Calculated properties

At the DFT-PBE level, an ultrathin sheet of WSeTe (biaxially strained in plane by +1%) shows a lowest optical phonon at the zone centre (negative if imaginary) of 135.3 cm⁻¹.

At the DFT-PBEsol level, ordered In₀.₂₅Al₀.₇₅N (P3m1, #156) (-1% isotropic strain within the (0001) plane) shows a lowest optical phonon at the zone centre (negative if imaginary) of 93.24 cm⁻¹ and a mean electronic relative permittivity of 5.366.

At the MACE-MPA-0 (machine-learned potential) level, Hf₄TiCN₄ (R3m, #160) shows a lowest optical phonon at the zone centre (negative if imaginary) of 70.60 cm⁻¹.

According to PET-OMat-S (machine-learned potential), TaSiC2 (P3m1) has a lowest optical phonon at the zone centre (negative if imaginary) of 50.77 cm⁻¹.

At the MACE-MPA-0 (machine-learned potential) level, HfWN2 (P-3m1) shows a lowest optical phonon at the zone centre (negative if imaginary) of 93.99 cm⁻¹.

At the DFT-PBEsol level, half-Heusler YPdBi (F-43m) shows a lowest optical phonon at the zone centre (negative if imaginary) of 130.7 cm⁻¹.

At the Tersoff (force field) level, SiGe7 (Pmm2) (+1.5% shear strain between [100] and [010]) shows a lowest optical phonon at the zone centre (negative if imaginary) of 109.5 cm⁻¹.

According to DFT-PBE, Cs₂YAsSe (P-6m2, #187) has a lowest optical phonon at the zone centre (negative if imaginary) of -25.10 cm⁻¹.

At the DFT (r2SCAN) level, cubic Na3PSe4 (I-43m) shows a lowest optical phonon at the zone centre (negative if imaginary) of 69.99 cm⁻¹.

At the DFT-PBEsol level, ordered NiS₀.₅Se₀.₅ (P3m1, #156) shows a lowest optical phonon at the zone centre (negative if imaginary) of 50.14 cm⁻¹.

According to PET-MAD-S 1.6 (machine-learned potential), ordered Cd₀.₅Zn₀.₅O (P-4m2, #115) (-1.5% uniaxial strain parallel to [100]) has a lowest optical phonon at the zone centre (negative if imaginary) of 97.48 cm⁻¹.

According to PET-MAD-S 1.6 (machine-learned potential), Ca₂Y₂CP₂ (P-6m2, #187) has a lowest optical phonon at the zone centre (negative if imaginary) of 68.72 cm⁻¹.

At the MACE-MPA-0 (machine-learned potential) level, Mn₃Ru₃In₂C₂ (P-4m2, #115) shows a lowest optical phonon at the zone centre (negative if imaginary) of 72.09 cm⁻¹.

According to MACE-MPA-0 (machine-learned potential), Li4Rh2ZnPb (R3m) has a lowest optical phonon at the zone centre (negative if imaginary) of 57.07 cm⁻¹.

At the MACE-MPA-0 (machine-learned potential) level, CuZn₅O₆ (P3m1, #156) shows a lowest optical phonon at the zone centre (negative if imaginary) of 41.49 cm⁻¹.

According to DFT-PBEsol, L12 Ag₃In has a lowest optical phonon at the zone centre (negative if imaginary) of 97.31 cm⁻¹.